DFT results

rutile TiO2 with 1 Ba for Ti and 2 F for O in 16 formula units, lowest arrangement found, stress-free, space group P1, the ideal rutile cell's axes a ≤ b
functional: PBEsol on r2SCAN+rVV10 geometries
remark: not checked against measurements; the rutile cell is partly reconstructed; the rutile cell can't hold a distortion that may lower it
mean Born effective charge of Ti along a: 5.68 e
mean Born effective charge of Ti along b: 5.59 e
mean Born effective charge of Ti along c: 6.80 e
mean Born effective charge of Ba along a: 2.91 e
mean Born effective charge of Ba along b: 2.93 e
mean Born effective charge of Ba along c: 3.57 e

4-formula-unit SrTiO3 perovskite supercell with 1 Hf substituted for Ti, (001) film at +3% biaxial strain, space group P2, pseudocubic axes a ≤ b
functional: PBEsol on r2SCAN+rVV10 geometries
remark: not checked against measurements; for one orientation of the dopants
mean Born effective charge of Ti along a: 5.64 e
mean Born effective charge of Ti along b: 5.64 e
mean Born effective charge of Ti along c: 6.71 e
mean Born effective charge of O along a: -2.79 e
mean Born effective charge of O along b: -2.79 e
mean Born effective charge of O along c: -3.03 e

8-formula-unit BaTiO3 perovskite supercell with 2 Ca substituted for Ba, one quasi-random cell, stress-free, space group P4mm, pseudocubic axes a ≤ b ≤ c
functional: PBEsol on r2SCAN+rVV10 geometries
remark: not checked against measurements
mean Born effective charge of Ti along a: 6.91 e
mean Born effective charge of Ti along b: 6.91 e
mean Born effective charge of Ti along c: 5.56 e
mean Born effective charge of O along a: -3.20 e
mean Born effective charge of O along b: -3.20 e
mean Born effective charge of O along c: -2.78 e

anatase-phase TiO2 in which hafnium replaces 5 of the titanium atoms in 8 formula units, one quasi-random cell, stress-free, space group P2, the ideal anatase cell's axes a ≤ b
functional: PBEsol on r2SCAN+rVV10 geometries
remark: not checked against measurements
mean Born effective charge of Ti along a: 5.77 e
mean Born effective charge of Ti along b: 5.77 e
mean Born effective charge of Ti along c: 5.12 e
mean Born effective charge of Hf along a: 5.66 e
mean Born effective charge of Hf along b: 5.66 e
mean Born effective charge of Hf along c: 5.18 e

8-formula-unit CaTiO3 perovskite supercell with 3 Sn substituted for Ti, one quasi-random cell, stress-free, space group P1, pseudocubic axes a ≤ b ≤ c
functional: PBEsol on r2SCAN+rVV10 geometries
remark: not checked against measurements
mean Born effective charge of Ti along a: 6.46 e
mean Born effective charge of Ti along b: 6.39 e
mean Born effective charge of Ti along c: 5.86 e
mean Born effective charge of O along a: -2.70 e
mean Born effective charge of O along b: -2.71 e
mean Born effective charge of O along c: -2.68 e

Ruddlesden-Popper Sr2TiO4 in which potassium occupies 2 of the Sr sites and tantalum occupies 2 of the Ti sites in each 4-formula-unit cell, lowest arrangement found, stress-free, space group P4mm, the ideal Ruddlesden-Popper cell's axes a ≤ b
functional: PBEsol on r2SCAN+rVV10 geometries
remark: not checked against measurements
mean Born effective charge of Ti along a: 6.79 e
mean Born effective charge of Ti along b: 6.79 e
mean Born effective charge of Ti along c: 4.75 e
mean Born effective charge of Ta along a: 7.80 e
mean Born effective charge of Ta along b: 7.80 e
mean Born effective charge of Ta along c: 5.94 e

rutile TiO2/SnO2 (101) superlattice, 2 and 1 cation planes in turn, stress-free, space group P21/c, the ideal rutile cell's axes
functional: PBEsol on r2SCAN+rVV10 geometries
remark: not checked against measurements; the rutile cell can't hold a distortion that may lower it
mean Born effective charge of Ti along a: 5.50 e
mean Born effective charge of Ti along b: 5.64 e
mean Born effective charge of Ti along c: 6.43 e
mean Born effective charge of Sn along a: 4.48 e
mean Born effective charge of Sn along b: 4.45 e
mean Born effective charge of Sn along c: 5.59 e

TiO2:Dy,H (rutile, 1 Dy_Ti + 1 H_i in 8 f.u.), lowest arrangement found, stress-free, space group P1, the ideal rutile cell's axes a ≤ b
functional: PBEsol on r2SCAN+rVV10 geometries
remark: not checked against measurements
mean Born effective charge of Ti along a: 5.60 e
mean Born effective charge of Ti along b: 5.72 e
mean Born effective charge of Ti along c: 6.70 e
mean Born effective charge of Dy along a: 4.27 e
mean Born effective charge of Dy along b: 4.37 e
mean Born effective charge of Dy along c: 5.05 e

anatase TiO2, (001) film strained 50% of the way to the lattice of CaRuO3, space group I41/amd, the ideal anatase cell's axes a ≤ b
functional: PBEsol on r2SCAN+rVV10 geometries
remark: not checked against measurements
mean Born effective charge of Ti along a: 6.55 e
mean Born effective charge of Ti along b: 6.55 e
mean Born effective charge of Ti along c: 5.77 e
mean Born effective charge of O along a: -3.27 e
mean Born effective charge of O along b: -3.27 e
mean Born effective charge of O along c: -2.89 e

a (111) superlattice of perovskite SrTiO3 and CaZrO3, 3 and 1 cation planes in turn, stress-free, space group R3, pseudocubic axes a ≤ b ≤ c
functional: PBEsol on r2SCAN+rVV10 geometries
remark: not checked against measurements
mean Born effective charge of Ti along a: 6.53 e
mean Born effective charge of Ti along b: 6.53 e
mean Born effective charge of Ti along c: 6.54 e
mean Born effective charge of Zr along a: 6.47 e
mean Born effective charge of Zr along b: 6.47 e
mean Born effective charge of Zr along c: 6.48 e

rutile TiO2, (101) film at +3% biaxial strain, space group P1, the ideal rutile cell's axes
functional: PBEsol on r2SCAN+rVV10 geometries
remark: not checked against measurements
mean Born effective charge of Ti along a: 5.59 e
mean Born effective charge of Ti along b: 5.69 e
mean Born effective charge of Ti along c: 7.49 e
mean Born effective charge of O along a: -2.80 e
mean Born effective charge of O along b: -2.84 e
mean Born effective charge of O along c: -3.75 e

8-formula-unit SrTiO3 perovskite supercell with 4 Ba substituted for Sr, one quasi-random cell, (110) film at +2% biaxial strain, space group Cc, pseudocubic axes a ≤ b
functional: PBEsol on r2SCAN+rVV10 geometries
remark: not checked against measurements; for one orientation of the dopants
mean Born effective charge of Ti along a: 6.41 e
mean Born effective charge of Ti along b: 6.41 e
mean Born effective charge of Ti along c: 5.87 e
mean Born effective charge of O along a: -3.02 e
mean Born effective charge of O along b: -3.02 e
mean Born effective charge of O along c: -2.86 e

(110)-oriented SrTiO3/BaZrO3 perovskite superlattice, 2 and 2 cation planes in turn, stress-free, space group P2, pseudocubic axes a ≤ b
functional: PBEsol on r2SCAN+rVV10 geometries
remark: not checked against measurements; its symmetry isn't settled
mean Born effective charge of Ti along a: 6.40 e
mean Born effective charge of Ti along b: 6.41 e
mean Born effective charge of Ti along c: 5.04 e
mean Born effective charge of Zr along a: 6.44 e
mean Born effective charge of Zr along b: 6.44 e
mean Born effective charge of Zr along c: 6.08 e

La-doped rutile TiO2 with 2 La replacing Ti and 1 O vacancy per 8 formula units, lowest arrangement found, (001) film at -2% biaxial strain, space group P1, the ideal rutile cell's axes a ≤ b
functional: PBEsol on r2SCAN+rVV10 geometries
remark: not checked against measurements; the rutile cell is partly reconstructed
mean Born effective charge of Ti along a: 4.70 e
mean Born effective charge of Ti along b: 4.81 e
mean Born effective charge of Ti along c: 5.42 e
mean Born effective charge of La along a: 4.23 e
mean Born effective charge of La along b: 4.37 e
mean Born effective charge of La along c: 4.73 e

Ba/Ta co-substituted rutile TiO2 (1 Ba and 2 Ta per 16 f.u., each replacing one Ti), lowest arrangement found, stress-free, space group P1, the ideal rutile cell's axes a ≤ b
functional: PBEsol on r2SCAN+rVV10 geometries
remark: not checked against measurements; the rutile cell is partly reconstructed; the rutile cell can't hold a distortion that may lower it
mean Born effective charge of Ti along a: 5.72 e
mean Born effective charge of Ti along b: 5.87 e
mean Born effective charge of Ti along c: 6.93 e
mean Born effective charge of Ta along a: 7.16 e
mean Born effective charge of Ta along b: 7.07 e
mean Born effective charge of Ta along c: 8.36 e

Ce-substituted rutile TiO2 (2 Ce_Ti per 8-f.u. cell), one quasi-random cell, stress-free, space group P1, the ideal rutile cell's axes a ≤ b
functional: PBEsol on r2SCAN+rVV10 geometries
remark: not checked against measurements; the rutile cell is partly reconstructed
mean Born effective charge of Ti along a: 5.61 e
mean Born effective charge of Ti along b: 5.56 e
mean Born effective charge of Ti along c: 6.91 e
mean Born effective charge of Ce along a: 5.62 e
mean Born effective charge of Ce along b: 5.78 e
mean Born effective charge of Ce along c: 6.85 e

rutile TiO2/HfO2 (100) superlattice, 3 and 3 cation planes in turn, stress-free, space group P2, the ideal rutile cell's axes
functional: PBEsol on r2SCAN+rVV10 geometries
remark: not checked against measurements
mean Born effective charge of Ti along a: 4.96 e
mean Born effective charge of Ti along b: 6.03 e
mean Born effective charge of Ti along c: 6.24 e
mean Born effective charge of Hf along a: 6.36 e
mean Born effective charge of Hf along b: 5.48 e
mean Born effective charge of Hf along c: 6.22 e

anatase TiO2 co-doped with 1 Al on Ti and 1 F on O sites per 8 formula units, lowest arrangement found, stress-free, space group Cm, the ideal anatase cell's axes a ≤ b
functional: PBEsol on r2SCAN+rVV10 geometries
remark: not checked against measurements
mean Born effective charge of Ti along a: 6.09 e
mean Born effective charge of Ti along b: 6.36 e
mean Born effective charge of Ti along c: 5.32 e
mean Born effective charge of Al along a: 3.33 e
mean Born effective charge of Al along b: 3.67 e
mean Born effective charge of Al along c: 3.71 e

perovskite BaTiO3 with 2 substitutional Y_Ba and 1 V_Ba in 8 formula units, lowest arrangement found, stress-free, space group P4mm, pseudocubic axes a ≤ b ≤ c
functional: PBEsol on r2SCAN+rVV10 geometries
remark: not checked against measurements; functionals give different forms of the perovskite cell
mean Born effective charge of Ti along a: 6.46 e
mean Born effective charge of Ti along b: 6.46 e
mean Born effective charge of Ti along c: 4.49 e
mean Born effective charge of O along a: -3.04 e
mean Born effective charge of O along b: -3.04 e
mean Born effective charge of O along c: -2.45 e

anatase TiO2 co-doped with 1 Pb on Ti and 2 F on O sites per 8 formula units, lowest arrangement found, stress-free, space group P-42m, the ideal anatase cell's axes a ≤ b
functional: PBEsol on r2SCAN+rVV10 geometries
remark: not checked against measurements
mean Born effective charge of Ti along a: 6.22 e
mean Born effective charge of Ti along b: 6.22 e
mean Born effective charge of Ti along c: 5.66 e
mean Born effective charge of Pb along a: 3.01 e
mean Born effective charge of Pb along b: 3.01 e
mean Born effective charge of Pb along c: 3.90 e

Al-doped rutile TiO2 with 2 Al replacing Ti and 1 O vacancy per 8 formula units, one quasi-random cell, stress-free, space group Cm, the ideal rutile cell's axes a ≤ b
functional: PBEsol on r2SCAN+rVV10 geometries
remark: not checked against measurements
mean Born effective charge of Ti along a: 5.61 e
mean Born effective charge of Ti along b: 5.61 e
mean Born effective charge of Ti along c: 5.98 e
mean Born effective charge of Al along a: 2.83 e
mean Born effective charge of Al along b: 2.83 e
mean Born effective charge of Al along c: 4.04 e

Mg-doped rutile TiO2 with 1 Mg replacing Ti and 1 O vacancy per 12 formula units, lowest arrangement found, stress-free, space group Pm, the ideal rutile cell's axes a ≤ b
functional: PBEsol on r2SCAN+rVV10 geometries
remark: not checked against measurements
mean Born effective charge of Ti along a: 5.75 e
mean Born effective charge of Ti along b: 5.75 e
mean Born effective charge of Ti along c: 6.92 e
mean Born effective charge of Mg along a: 2.36 e
mean Born effective charge of Mg along b: 2.36 e
mean Born effective charge of Mg along c: 2.41 e

TiO2:Al,H (rutile, 1 Al_Ti + 1 H_i in 16 f.u.), lowest arrangement found, stress-free, space group P1, the ideal rutile cell's axes a ≤ b
functional: PBEsol on r2SCAN+rVV10 geometries
remark: not checked against measurements; the rutile cell can't hold a distortion that may lower it
mean Born effective charge of Ti along a: 5.87 e
mean Born effective charge of Ti along b: 6.02 e
mean Born effective charge of Ti along c: 7.30 e
mean Born effective charge of Al along a: 3.77 e
mean Born effective charge of Al along b: 3.75 e
mean Born effective charge of Al along c: 3.88 e

anatase TiO2 co-doped with 1 Ga and 1 Ta on Ti sites per 16 formula units, lowest arrangement found, stress-free, space group Pmm2, the ideal anatase cell's axes a ≤ b
functional: PBEsol on r2SCAN+rVV10 geometries
remark: not checked against measurements
mean Born effective charge of Ti along a: 6.43 e
mean Born effective charge of Ti along b: 6.49 e
mean Born effective charge of Ti along c: 5.57 e
mean Born effective charge of Ga along a: 3.98 e
mean Born effective charge of Ga along b: 3.87 e
mean Born effective charge of Ga along c: 3.96 e

4-formula-unit SrTiO3 perovskite supercell with 1 Ba substituted for Sr, (001) film at +1% biaxial strain, space group Pmm2, pseudocubic axes a ≤ b
functional: PBEsol on r2SCAN+rVV10 geometries
remark: not checked against measurements; for one orientation of the dopants
mean Born effective charge of Ti along a: 6.43 e
mean Born effective charge of Ti along b: 6.43 e
mean Born effective charge of Ti along c: 7.15 e
mean Born effective charge of O along a: -3.02 e
mean Born effective charge of O along b: -3.02 e
mean Born effective charge of O along c: -3.25 e

Y-doped rutile TiO2 with 2 Y replacing Ti and 1 O vacancy per 8 formula units, lowest arrangement found, stress-free, space group Imm2, the ideal rutile cell's axes a ≤ b
functional: PBEsol on r2SCAN+rVV10 geometries
remark: not checked against measurements
mean Born effective charge of Ti along a: 5.16 e
mean Born effective charge of Ti along b: 5.16 e
mean Born effective charge of Ti along c: 5.91 e
mean Born effective charge of Y along a: 4.06 e
mean Born effective charge of Y along b: 4.06 e
mean Born effective charge of Y along c: 4.74 e

Al/Ta co-substituted rutile TiO2 (1 Al and 1 Ta per 8 f.u., each replacing one Ti), lowest arrangement found, (110) film clamped to the lattice of RuO2, space group Cm, the ideal rutile cell's axes a ≤ b
functional: PBEsol on r2SCAN+rVV10 geometries
remark: not checked against measurements; for one orientation of the dopants
mean Born effective charge of Ti along a: 5.95 e
mean Born effective charge of Ti along b: 5.95 e
mean Born effective charge of Ti along c: 6.66 e
mean Born effective charge of Al along a: 3.69 e
mean Born effective charge of Al along b: 3.69 e
mean Born effective charge of Al along c: 4.21 e

a (101) superlattice of rutile TiO2 and GeO2, 1 and 1 cation planes in turn, stress-free, space group P21/c, the ideal rutile cell's axes
functional: PBEsol on r2SCAN+rVV10 geometries
remark: not checked against measurements
mean Born effective charge of Ti along a: 6.18 e
mean Born effective charge of Ti along b: 6.23 e
mean Born effective charge of Ti along c: 6.53 e
mean Born effective charge of Ge along a: 4.28 e
mean Born effective charge of Ge along b: 4.25 e
mean Born effective charge of Ge along c: 5.38 e

rutile TiO2/GeO2 (100) superlattice, 2 and 1 cation planes in turn, stress-free, space group Pnnm, the ideal rutile cell's axes
functional: PBEsol on r2SCAN+rVV10 geometries
remark: not checked against measurements
mean Born effective charge of Ti along a: 5.11 e
mean Born effective charge of Ti along b: 5.23 e
mean Born effective charge of Ti along c: 7.66 e
mean Born effective charge of Ge along a: 5.49 e
mean Born effective charge of Ge along b: 5.22 e
mean Born effective charge of Ge along c: 4.45 e

TiO2 in its rutile form, (111) film strained 25% of the way to the lattice of RhO2, space group C2/m, the ideal rutile cell's axes a ≤ b
functional: PBEsol on r2SCAN+rVV10 geometries
remark: not checked against measurements; its symmetry isn't settled
mean Born effective charge of Ti along a: 6.31 e
mean Born effective charge of Ti along b: 6.31 e
mean Born effective charge of Ti along c: 7.62 e
mean Born effective charge of O along a: -3.15 e
mean Born effective charge of O along b: -3.15 e
mean Born effective charge of O along c: -3.81 e

rutile TiO2 with 1 Sn for Ti in 8 formula units, (110) film clamped to the lattice of IrO2, space group P1, the ideal rutile cell's axes a ≤ b
functional: PBEsol on r2SCAN+rVV10 geometries
remark: not checked against measurements
mean Born effective charge of Ti along a: 6.21 e
mean Born effective charge of Ti along b: 6.21 e
mean Born effective charge of Ti along c: 6.89 e
mean Born effective charge of Sn along a: 4.84 e
mean Born effective charge of Sn along b: 4.84 e
mean Born effective charge of Sn along c: 5.28 e

a (001) superlattice of rutile TiO2 and SnO2, 7 and 1 cation planes in turn, stress-free, space group Pmna, the ideal rutile cell's axes a ≤ b
functional: PBEsol on r2SCAN+rVV10 geometries
remark: not checked against measurements
mean Born effective charge of Ti along a: 6.09 e
mean Born effective charge of Ti along b: 6.09 e
mean Born effective charge of Ti along c: 7.26 e
mean Born effective charge of Sn along a: 4.64 e
mean Born effective charge of Sn along b: 4.64 e
mean Born effective charge of Sn along c: 5.70 e